Simulation summary

Crystal & Space group & Theory & Remark & K/G & Longitudinal wave velocity [km/s] & Transverse speed of sound [km/s] & Mean acoustic wave velocity [km/s] & Debye temperature θ$_{D}$ [K] & Minimum lattice contribution to the thermal conductivity [W/(m K)] \\
\hline
NiPt2Zn3 & P4/mmm & r2SCAN meta-GGA & metallic, and in good metals electrons carry most of the heat & 2.70 & 4.57 & 2.28 & 2.55 & 321 & 0.90 \\